Calculated properties

LAK predicts that trigonal BaSi2 (P-3m1) has an average DOS within approximately ±0.4 eV of the Fermi level of 0.250 states/eV per atom.
PBEsol+D4 gives NaBrCl2 (P63/mmc) an elastic constant C44 of -0.28 GPa.
r2SCAN+D4 predicts that K2NiF4-type Ca2SiO4 (I4/mmm) (-1% (100) biaxial strain) has a calculated E_gap of 4.97 eV.
HSE gives Pb2SnNbO6 (R3m) a softest optical mode frequency at q = 0 (negative if unstable) of -56.16 cm-1.